Simulation summary

Task: estimate the r2SCAN result for AsNaV (#129).
Answer: magnetization M 0.0 μ_B/atom

Task: estimate the r2SCAN+rVV10 result for rubidium triiodide (RbI₃) (#62).
Answer: magnetization M 0.0 μ_B/atom